Calculated properties

Zr2Ti2GeSi in P4mm; PBEsol; bulk modulus K 140 GPa
CaNiGa2 in Cmcm; HSE06 (remark: doubtful: it includes the strain energy of another functional's geometry); enthalpy of formation -0.5 eV atom⁻¹
Y2ZrRh3 in P-3m1; BLYP; DOS near EF (about ±0.2 eV) 0.644 states/eV per atom
SrCa5O6 in C2/m, -1% biaxial strain in the (001) plane; GW (G0W0 from PBEsol); calculated minimum direct band gap 5.988 eV
Zr3ScIn2Al2 in I4mm; HSE06; DOS near EF (about ±0.4 eV) 0.541 states/eV per atom; Hill shear modulus 59.41 GPa; E_VRH 148.1 GPa; highest phonon frequency at q = 0 for the cell used in the calculation 315.8 cm^-1; energy of mixing ΔE_mix (reference states: Zr2InAl and Sc2InAl, both in space group P4/mmm) 11.06 meV per atom; νH 0.246
Ag2AlGaSe2Te2 in C2; r²SCAN; conduction-band effective mass 0.13 mₑ
Rb2TlI3 in Immm, -0.75% biaxial strain in the (001) plane; r²SCAN; calculated minimum direct band gap 3.838 eV
TiAl2 in P63/mmc; PBEsol+DMFT; largest long-lived d-shell local moment in the paramagnetic state 0.133 μ_B; highest instantaneous on-site magnetic moment of the d electrons 1.654 μ_B; mass enhancement factor 1.194
rocksalt ZnO in Fm-3m, +1.5% uniaxial strain along [001], other dimensions held; HSE06; calculated minimum direct band gap 3.547 eV [measured: unstrained ZnO (P63mc): band gap 3.2 eV (300 K)]
LaScIn2O6 in R-3, -0.8% uniaxial strain along [11-20]; r²SCAN; average volume per atom 15 A^3/atom
CaMo2O5 in P21/m; HSE06; average volume per atom 13 A^3/atom
CaNiN in P42/mmc; SevenNet-l3i5 (machine-learned potential); enthalpy of formation -0.7 eV atom⁻¹
TaVMoRu in F-43m; HSE06; calculated energy gap 0.0 eV
NaSrZnBi in F-43m; vdW-DF2 (remark: doubtful); hole effective mass (harmonic mean over directions) 0.242 mₑ
Ce3YO in Pm-3m, at 0.5 GPa; PET-OMat-S (machine-learned potential); frequency of the lowest Γ-point optical mode (negative values denote imaginary frequencies) 98.83 cm^-1
Na3Sr3P2Sb in P-62m; DD-RSH-CAM; calculated energy gap 1.7 eV